First-principles data

hexagonal NiNbS<sub>2</sub> (P6<sub>3</sub>mc)
functional: PBEsol, from the elastic constants
longitudinal sound speed of a polycrystal: 6.62 km/s
shear sound speed of a polycrystal: 3.62 km/s
Debye temperature from the elastic constants: 480 K

tetragonal LuTh<sub>5</sub>Bi<sub>3</sub> (I4/mmm)
functional: r2SCAN+rVV10
net moment: 0.0 μB per atom

TlFeO2 (R32)
functional: HSE06 hybrid DFT
calculated band gap: 3.4 eV

Tl2PtF6 (P-3m1)
functional: HSE06 hybrid DFT
calculated band gap: 3.9 eV